Simulation summary

ωB97X-D3(BJ) gives the gas-phase insertion MoCp2Cl2 + SiCl2 → Mo(SiCl3)Cp2Cl a Hirshfeld charge on the Mo in the product of 0.39 e and a Hirshfeld charge on the Si in the product of 0.18 e.
ωB97X-D3(BJ) gives the gas-phase reaction Mo(CO)5 + SiH(OSiH3)3 → MoH(Si(OSiH3)3)(CO)5 (second reactant: a molecular model of a hydride; surface modeled: silica) (remark: the bond is only partly broken in the product) a Hirshfeld charge on the Mo in the product of 0.17 e.
ωB97X-D3(BJ) gives the gas-phase reaction Mo(N(CH3)2)4 + cyclo[NHSiH2NHSiH2] → Mo(NHSiH2NHSiH2N(CH3)2)(N(CH3)2)3 (second reactant: a molecular model of a silazane ring of two Si; surface modeled: silicon nitride) a Hirshfeld charge on the Mo in the product of 0.66 e and a Hirshfeld charge on the Si at the reaction site in the product of 0.39 e.